LDA gives GeHfO8Sn2 [Cmmm, #65] an average electron effective mass of 0.29 m_0.
HLE16 gives Cl3KRb2 [P-3m1, #164] an average electron effective mass of 0.55 m_0.
HSE06 predicts that Ca2O5RbTa [Immm, #71] has an average electron effective mass of 1.00 m_0.
r2SCAN gives AlCdCuS3 [Cm, #8] an average electron effective mass of 0.21 m_0.
MGGAC predicts that ordered In0.5Ga0.5S0.25Te0.75 [Pm, #6] (remark: doubtful) has an average electron effective mass of 0.38 m_0.
rVV10 predicts that vacancy-ordered double perovskite Cs2ZrBr6 [Fm-3m] (remark: doubtful) has an average electron effective mass of 1.53 m_0.
r2SCAN predicts that Sc2In2AlN5 [R3m] has an average electron effective mass of 0.64 m_0.
OFR2 gives Mg2S3Sr [P-3m1, #164] an average electron effective mass of 0.48 m_0.
WC gives BaBiK [F-43m, #216] an average electron effective mass of 0.18 m_0.
r2SCAN gives BrCl5Cs2Zr [Cm, #8] (remark: doubtful) an average electron effective mass of 2.58 m_0.
LDA gives AlNaS2 [P-3m1, #164] an average electron effective mass of 0.46 m_0.
optPBE-vdW predicts that AsBi3Se3Te3 [R3m, #160] has an average electron effective mass of 0.10 m_0.
PBEsol predicts that Br6ClCs [R-3m, #166] has an average electron effective mass of 0.40 m_0.
HSE06 predicts that Ca3GeO5 [P-43m, #215] has an average electron effective mass of 0.42 m_0.
HSE06 predicts that Ga4S4TeSe [Imm2] has an average electron effective mass of 0.44 m_0.
vdW-DF-C09 predicts that Ag2GeSe2Te2Zn [P1, #1] has an average electron effective mass of 0.09 m_0.
mBJ gives ordered Ga0.8Al0.2Sb [I-4, #82] an average electron effective mass of 0.06 m_0.
HSE06 predicts that K3Pr2S6Y [C2/m, #12] has an average electron effective mass of 0.61 m_0.
PBEsol predicts that ordered Al2Ge0.5Si0.5O5 [Amm2, #38] has an average electron effective mass of 0.56 m_0.
LDA predicts that Mo3S5Se [P3m1] has an average electron effective mass of 0.59 m_0.
r²SCAN+SOC gives BrCa4HN2 [R-3m, #166] an average electron effective mass of 0.82 m_0.
HISS gives AsCuLa2S5 [Ima2, #46] an average electron effective mass of 0.57 m_0.
HSE06 predicts that O3SbY [R3m, #160] has an average electron effective mass of 0.65 m_0.
LDA+U gives ordered Mg0.6Zn0.4Se0.4Te0.6 [R3m, #160] an average electron effective mass of 0.15 m_0.